Simulation summary

- CuAg5 (C2/m): r2SCAN meta-GGA nearest neighbours (Cu–Ag) 2.76 Å, nearest neighbours (Ag–Ag) 2.79 Å
- FrYZnTe3 (Cmcm): r²SCAN+rVV10 nearest neighbours (Zn–Te) 2.64 Å, nearest neighbours (Y–Te) 3.07 Å, nearest neighbours (Fr–Te) 3.88 Å
- HfFe8Al3 (P3m1): r2SCAN meta-GGA nearest neighbours (Fe–Fe) 2.35 Å, nearest neighbours (Fe–Al) 2.71 Å, nearest neighbours (Hf–Fe) 2.83 Å
- YMnCoP2 (I-4m2): r2SCAN meta-GGA nearest neighbours (Co–P) 2.20 Å, nearest neighbours (Mn–P) 2.20 Å, nearest neighbours (Y–P) 2.98 Å